Computed values

1. C40 TiSi2 (space group P6222), (0001) surface, 6.5 Å film: r²SCAN nearest-neighbor distance averaged over all atoms 2.546 angstrom, film thickness (nucleus to nucleus) 4.363 angstrom, separation of the closest pair of atoms 2.530 angstrom
2. GdNi4As2 (space group P42/mnm), (001) surface, 9.3 Å film: PBEsol nearest-neighbor distance averaged over all atoms 2.401 angstrom, film thickness (nucleus to nucleus) 7.695 angstrom, separation of the closest pair of atoms 2.270 angstrom
3. In2GeSTe2 (space group I4mm), (100) surface, 8.4 Å film: r²SCAN nearest-neighbor distance averaged over all atoms 2.698 angstrom, film thickness (nucleus to nucleus) 7.035 angstrom, separation of the closest pair of atoms 2.297 angstrom
4. Zr₂RhAu₆(001) surface (space group C2/m, no. 12), slab thickness = 12.5 Å: r²SCAN nearest-neighbor distance averaged over all atoms 2.798 angstrom, film thickness (nucleus to nucleus) 10.79 angstrom, separation of the closest pair of atoms 2.641 angstrom
5. WMn₂Al(110) surface (space group Fm3̄m, no. 225), slab thickness = 4.1 Å: PBEsol nearest-neighbor distance averaged over all atoms 2.444 angstrom, film thickness (nucleus to nucleus) 2.646 angstrom, separation of the closest pair of atoms 2.402 angstrom
6. Ir₃RhCo₄(112̄0) surface (space group R3m, no. 160), slab thickness = 6.6 Å: r²SCAN nearest-neighbor distance averaged over all atoms 2.443 angstrom, film thickness (nucleus to nucleus) 5.284 angstrom, separation of the closest pair of atoms 2.277 angstrom
7. Ca3InN3 (space group P63/m), (0001) surface, 7.5 Å film: HSE06 nearest-neighbor distance averaged over all atoms 2.239 angstrom, film thickness (nucleus to nucleus) 5.672 angstrom, separation of the closest pair of atoms 2.101 angstrom
8. Li₂RuSnO₆(100) surface (space group Pnn2, no. 34), slab thickness = 7.4 Å: r²SCAN nearest-neighbor distance averaged over all atoms 1.894 angstrom, film thickness (nucleus to nucleus) 7.302 angstrom, separation of the closest pair of atoms 1.691 angstrom
9. HgZn4S3Se2 (space group Imm2), (100) surface, 7.9 Å film: HSE06 nearest-neighbor distance averaged over all atoms 2.355 angstrom, film thickness (nucleus to nucleus) 6.345 angstrom, separation of the closest pair of atoms 2.288 angstrom
10. Y3Ru2In (space group P4/mmm), (101) surface, 9.8 Å film: r²SCAN nearest-neighbor distance averaged over all atoms 2.830 angstrom, film thickness (nucleus to nucleus) 8.712 angstrom, separation of the closest pair of atoms 2.676 angstrom
11. Ti2RuNi2Al5 (space group P4/mmm), (110) surface, 8.2 Å film: r²SCAN nearest-neighbor distance averaged over all atoms 2.531 angstrom, film thickness (nucleus to nucleus) 6.409 angstrom, separation of the closest pair of atoms 2.365 angstrom
12. CaCuO₂(110) surface (space group Cmmm, no. 65), slab thickness = 13.5 Å: r²SCAN nearest-neighbor distance averaged over all atoms 1.969 angstrom, film thickness (nucleus to nucleus) 12.59 angstrom, separation of the closest pair of atoms 1.751 angstrom